First-principles data

[SCAN+rVV10] VPt (P4/mmm) (remark: doubtful: it includes the strain energy of another functional's geometry): formation enthalpy = -0.82 eV atom⁻¹
[MACE-MPA-0 (machine-learned potential)] ZnCoGe (Amm2, No. 38): formation enthalpy = -0.12 eV atom⁻¹
[TM] HgAu2Li2Hf (Cm, No. 8) (remark: doubtful: it includes the strain energy of another functional's geometry): formation enthalpy = -0.26 eV atom⁻¹
[r²SCAN] Cd2Zn4NiFe (P4/mmm, No. 123) (remark: doubtful: it includes the strain energy of another functional's geometry): formation enthalpy = 0.08 eV atom⁻¹